At the MACE-MPA-0 (machine-learned potential) level, MgCd₄S₄Te (R3m) (+1.2% uniaxial strain parallel to [0001]) shows an E_strain of 0.652 meV atom⁻¹ and a uniaxial stress (tension positive) of 0.639 GPa.

At the vdW-DF3-opt1 level, Pt3SSe5 (P31m) (+1% uniaxial strain along [11-20]) shows an E_strain of 0.661 meV atom⁻¹ and a uniaxial stress (tension positive) of 1.234 GPa.

At the rev-vdW-DF2 level, GaBiS (C2/m) (+1% biaxial strain in the (100) plane, other dimensions held) shows an E_strain of 0.744 meV atom⁻¹ and a mean in-plane stress σ∥ (positive = tensile) of 0.579 GPa.

At the MACE-MPA-0+D3(BJ) (machine-learned potential) level, La₂GeBr₂ (P3̄m1) ([11̄00], [112̄0] shear strain component = +1.12%) shows an E_strain of 0.208 meV atom⁻¹ and a shearing stress (τ) of 0.185 GPa.

At the PET-MAD-S 1.6 (machine-learned potential) level, Mg3P2O8 (Cmce) (-2% biaxial strain in the (001) plane) shows an E_strain of 6.504 meV atom⁻¹ and a mean in-plane stress σ∥ (positive = tensile) of -5.574 GPa.

At the r²SCAN level, Ag3Au3In2 (C2) (+3% biaxial strain in the (001) plane) (remark: doubtful) shows an E_strain of 7.174 meV atom⁻¹.

According to PET-MAD-S 1.6 (machine-learned potential), TiCuB (P-3m1) (+3% biaxial strain in the (0001) plane, other dimensions held) has an E_strain of 21.34 meV atom⁻¹ and a mean in-plane stress σ∥ (positive = tensile) of 9.307 GPa.

According to PBEsol, ScAgSe₂ (P3̄m1) ((101̄0)-plane biaxial strain: +2.25%) has an E_strain of 7.086 meV atom⁻¹ and a mean in-plane stress σ∥ (positive = tensile) of 2.435 GPa.

According to PET-OMat-S (machine-learned potential), lanthanum yttriate (Imma) ((100) plane strained biaxially by +2%, remaining dimensions unchanged) has an E_strain of 12.04 meV atom⁻¹ and a mean in-plane stress σ∥ (positive = tensile) of 5.872 GPa.

At the PBEsol level, Sc₈Te₃Se₉ (C2) ((010)-plane biaxial strain: +4.5%) shows an E_strain of 27.23 meV atom⁻¹ and a mean in-plane stress σ∥ (positive = tensile) of 3.833 GPa.

According to PET-MAD-S 1.6 (machine-learned potential), CaYAg₂Ga₄ (Amm2) (-4.5% uniaxial strain parallel to [100]) has an E_strain of 13.80 meV atom⁻¹ and a uniaxial stress (tension positive) of -5.098 GPa.

According to PET-OMat-S (machine-learned potential), La₃Au₃Al₄Ga₂ (Cm) ([001], [010] shear strain component = +3.6%) has an E_strain of 2.429 meV atom⁻¹ and a shearing stress (τ) of 0.976 GPa.

At the MACE-MPA-0 (machine-learned potential) level, PdNi₇Si₈ (Cm) ((010)-plane biaxial strain: -1%) shows an E_strain of 0.948 meV atom⁻¹ and a mean in-plane stress σ∥ (positive = tensile) of -1.194 GPa.

At the MACE-MPA-0 (machine-learned potential) level, BaSnBi2 (Cmcm) (+2% biaxial strain in the (100) plane) shows an E_strain of 2.286 meV atom⁻¹ and a mean in-plane stress σ∥ (positive = tensile) of 0.508 GPa.

According to MACE-MPA-0 (machine-learned potential), GdNi₂P₂ (I4/mmm) (+0.8% uniaxial strain parallel to [100]) has an E_strain of 0.627 meV atom⁻¹ and a uniaxial stress (tension positive) of 1.753 GPa.

At the r2SCAN+rVV10 level, InBi₄Se₇ (P3̄m1) ((0001)-plane biaxial strain: +2%) shows an E_strain of 4.367 meV atom⁻¹ and a mean in-plane stress σ∥ (positive = tensile) of 1.310 GPa.

At the MACE-MPA-0+D3(BJ) (machine-learned potential) level, Na₂MnSiSe₄ (P4̄) ((100) plane strained biaxially by +1%, remaining dimensions unchanged) (remark: doubtful: the cells may differ in a second way, such as a distortion that only some of them made, so their differences needn't come from the stated change) shows an E_strain of -3.318 meV atom⁻¹ and a mean in-plane stress σ∥ (positive = tensile) of 1.314 GPa.

At the MACE-MPA-0 (machine-learned potential) level, InAlS₃ (R3c) ((0001) plane strained biaxially by +2%, remaining dimensions unchanged) shows an E_strain of 9.611 meV atom⁻¹ and a mean in-plane stress σ∥ (positive = tensile) of 3.690 GPa.

According to SCAN+rVV10, cubic antiperovskite Ba₃SnO ((001)-plane biaxial strain: -3%) has an E_strain of 17.66 meV atom⁻¹ and a mean in-plane stress σ∥ (positive = tensile) of -3.043 GPa.

According to MACE-MPA-0 (machine-learned potential), HfZrTi₂Nb₄Ge₄ (Amm2) (-1% uniaxial strain parallel to [100]) has an E_strain of 1.533 meV atom⁻¹ and a uniaxial stress (tension positive) of -2.771 GPa.

According to r²SCAN, pseudobrookite Sc₂TiO₅ ((001)-plane biaxial strain: +2.4%) has an E_strain of 14.88 meV atom⁻¹ and a mean in-plane stress σ∥ (positive = tensile) of 7.903 GPa.

At the r²SCAN level, Sn₄Se₃Te (Cmmm) ((010)-plane biaxial strain: +1.2%) shows an E_strain of 3.251 meV atom⁻¹ and a mean in-plane stress σ∥ (positive = tensile) of 1.529 GPa.

At the PET-OMAD-S (machine-learned potential) level, Y₂Pd₃ZnSi₄ (P4̄m2) ((001)-plane biaxial strain: -1%) shows an E_strain of 0.993 meV atom⁻¹ and a mean in-plane stress σ∥ (positive = tensile) of -0.462 GPa.

At the PBEsol level, Fe₆GaGe (P4/mmm) ((001)-plane biaxial strain: +1.5%) shows an E_strain of 2.926 meV atom⁻¹ and a mean in-plane stress σ∥ (positive = tensile) of 2.348 GPa.

At the r²SCAN level, RhCo4Ga5 (P4/mmm) (+0.5% uniaxial strain along [001]) (remark: doubtful) shows an E_strain of 0.070 meV atom⁻¹ and a uniaxial stress (tension positive) of 0.458 GPa.

According to GFN1-xTB (tight binding), Ti₂V₂C₃ (C2/m) ((001)-plane biaxial strain: -2.25%) has an E_strain of 12.42 meV atom⁻¹ and a mean in-plane stress σ∥ (positive = tensile) of -9.457 GPa.

At the EAM (force field) level, Fe₃Co₄Pd (Pm) ((001) plane strained biaxially by +1.5%, remaining dimensions unchanged) shows an E_strain of 6.305 meV atom⁻¹ and a mean in-plane stress σ∥ (positive = tensile) of 5.538 GPa.

According to PET-OMat-S (machine-learned potential), Zn₂Gd (Fd3̄m) (uniaxially strained by +2% along [110], zero transverse strain) has an E_strain of 2.555 meV atom⁻¹ and a uniaxial stress (tension positive) of 2.052 GPa.

According to AM05, 2H delafossite copper aluminum dioxide ((101̄0)-plane biaxial strain: +0.5%) has an E_strain of 0.733 meV atom⁻¹ and a mean in-plane stress σ∥ (positive = tensile) of 2.311 GPa.

At the PBEsol level, Ta₂Ir₅RuGe₄ (I4/mmm) ((001)-plane biaxial strain: +1.6%) (remark: doubtful) shows an E_strain of 10.05 meV atom⁻¹.

At the MACE-MPA-0 (machine-learned potential) level, Li₂AgAsSeS₃ (Cm) ((100)-plane biaxial strain: -2.4%) shows an E_strain of 4.649 meV atom⁻¹ and a mean in-plane stress σ∥ (positive = tensile) of -1.409 GPa.

At the r²SCAN level, KLaSn₂O₆ (I4̄2m) ((001)-plane biaxial strain: +2%) shows an E_strain of 8.772 meV atom⁻¹ and a mean in-plane stress σ∥ (positive = tensile) of 5.427 GPa.